DFT results

| Compound | Symmetry | System | Method | Remark | Result |
|---|---|---|---|---|---|
| Si2H6/CoSi(100) (Co/Si termination, acac precoverage 2.6 × 10¹⁴ cm⁻²) | - | 1.56 nm² cell, acac: acetylacetonate | rev-vdW-DF2 | this method missed its lab check on clean surfaces; the surface itself rearranges; the layer rearranges into a higher form than its reference, and a lower one may exist; it may split as it lands; an adsorbed state may be short-lived; the clean surface's cell may differ in width | change in adsorption energy relative to the clean surface (positive = weaker binding) 1.66 eV |
| amorphous mixed oxide of indium, gallium and zinc in the atomic proportions 10:1:1 | - | O atom (bonded to 4 In; 3.06 Å from the defect) at an O vacancy (charge 0; the missing O was bonded to 3 In and 1 Ga; nearest metals Ga at 1.7 Å, In at 1.9 Å, In at 2.4 Å, In at 2.9 Å and In at 3.5 Å) | LAK on r2SCAN geometries | such values missed their lab check; a learned potential made the glass | ¹⁷O quadrupole coupling C_Q (eQV_zz/h) 1.87 MHz |
| Ta | Im-3m, #229 | interstitial Br (Br_i) diffusion, Br2 atmosphere at 1 bar, treated as a dilute solid solution with no compound precipitation | RPBE + harmonic transition-state theory on rescaled r2SCAN geometries and vibrations | not checked against measurements | common logarithm of the permeability coefficient in atoms per metre per second at 100 °C -49.1; common logarithm of the permeability coefficient in atoms per metre per second at 400 °C -19.6; common logarithm of the permeability coefficient in atoms per metre per second at 800 °C -5.9 |
| aqueous cleavage of the Si-O bond of Si(CH3)2-O in the ring Si(CH3)2O(SiH2O)3 (a cluster model of a low-k organosilicate) by water (helped by H3PO4) | - | with 3 extra water molecules treated explicitly, 1 mol L⁻¹ etchant, direct pathway involving no adduct | PBE0-D3(BJ)/SMD//B3LYP-D4 | this method missed its lab check | free energy of the pre-reaction complex with respect to the isolated reactants at 25 °C 19.3 kJ/mol; Gibbs free energy of the transition state (Si–O formation, Si–O cleavage and 2 H transfers) relative to the separated reactants at 25 °C 104.3 kJ/mol; ΔG(separated reactants → product complex) at 25 °C 25.5 kJ/mol |
| amorphous In-Ga oxide (In:Ga = 1:2) | - | In atom (bonded to 5 O; 3.49 Å from the defect) at interstitial H (charge -1; as H on metal; nearest metals Ga at 1.7 Å, In at 2.1 Å, Ga at 2.5 Å, Ga at 3.1 Å and Ga at 3.4 Å) | DFT (r2SCAN) | not checked against measurements; a learned potential made the glass; usually not the lowest form at this charge; without the cell's charged background, about 0.2 eV higher per unit of positive charge; with the core hole its sign may differ | initial-state In 1s core-level binding energy shift relative to the In average in the defect-free film 0.04 eV; change in the atom's initial-state In 1s binding energy on introducing the defect -0.02 eV |
| the reaction MoN(PF3)* → MoN* + PF3* on Mo/N-terminated β-Mo2N(001) | - | - | RPBE//rev-vdW-DF2 | this method puts whole depositions too far uphill; a ligand is bound by another atom than usual | energy change of the surface reaction, each species adsorbed on its own 0.05 eV |
| monoclinic HfO2(001) slab contacted on both sides by TiN(111) | - | added N atom (bonded to 3 Ti at 2.11 to 2.34 Å and 2 Hf at 2.14 to 2.17 Å; 1.4 Å outside the electrode's outer plane) at interstitial N (1.4 Å outside the electrode's outer plane) in a stack | PBEsol ΔSCF on r2SCAN geometries | atoms' shifts narrowly missed their lab check; one small model of the interface | N 1s BE (vs. EF, calibrated to one measured line) 397.53 eV; shift in the nitrogen 1s binding energy from its average in the interior of the electrode in the structure without the defect 0.19 eV; initial-state contribution to the N 1s core-level shift relative to the mean line position inside the electrode without the defect 0.08 eV; screening contribution to the N 1s binding-energy shift, referenced to the average inside the electrode of the defect-free stack 0.11 eV |
| CH3CH2O adsorbed on CO-precovered Ru(0001) with 9.8 CO per nm² | - | cell cross-section 1.02 nm^2 | RPBE//rev-vdW-DF2 | the same calculation in rev-vdW-DF2 missed its lab check on clean surfaces | formation energy referenced to gas-phase CH4, H2O and H2 2.53 eV; change in adsorption energy relative to the clean surface (positive = weaker binding) 0.69 eV |
| the reaction PtO(cod)* → PtO* + cod* on Pt(111) | - | cod: 1,5-cyclooctadiene | harmonic transition-state theory on RPBE//rev-vdW-DF2 | a much lower path may exist; DFT didn't follow the whole path | base-10 logarithm of the forward reaction rate constant in s⁻¹ at 200 °C -12.9; base-10 logarithm of the forward reaction rate constant in s⁻¹ at 300 °C -8.4; base-10 logarithm of the forward reaction rate constant in s⁻¹ at 400 °C -5.3; log10 kb (s⁻¹ per site, unit coverages) at 300 °C 0.2 |
| non-crystalline In-Ga oxide of metal composition In:Ga = 1:1 | - | O atom (bonded to 3 Ga; 3.05 Å from the defect) at an O vacancy with one H 2.6 Å away (charge -1; as H on metal; the missing O was bonded to 2 In and 1 Ga; the metals nearest to the vacant site are Ga at 1.6 Å, In at 1.9 Å, In at 2.0 Å, Ga at 3.6 Å and In at 3.7 Å) | DFT (r2SCAN) | such values missed their lab check; a learned potential made the glass; metals trap two of the electrons, and in HSE06 such forms are almost never as stable as charge +1 | ¹⁷O quadrupole coupling C_Q (eQV_zz/h) 6.51 MHz; ηQ 0.38 |
| α-cristobalite SiO2(101) with 4.9 single silanols per nm² | - | band of the skeletal bend at CH bonded to two C and Hf (the lower in wavenumber of 2 such; 2 modes per cell) at the reacting site before the step O-Hf(C5H5)(OH)2* + H2O → O-Hf(OH)3* + CpH (earlier: HfCp(NMe2)3 binds at O-H and loses NMe2 as HNMe2, then H2O replaces the grafted group's NMe2 with OH, releasing HNMe2 (twice)), 1.6 nm² cell | r2SCAN+rVV10 | such values missed their lab check in r2SCAN+rVV10 | intensity-weighted band center in the harmonic approximation 632 1/cm; vibrational wavenumber in the harmonic approximation with hydrogen exchanged for deuterium 551 1/cm |
| RhAl | Pm-3m, #221 | substitutional Na on the Al site (Na_Al), Δμi ≤ 0 and vacancy E_f ≥ 0 as the only bounds on the rich limits, no limits from other compounds | DFT (r2SCAN) | not checked against measurements | Na impurity formation energy in the Rh-rich limit, referenced to bulk Na 0.18 eV; Na impurity formation energy in the Al-rich limit, referenced to bulk Na 1.96 eV |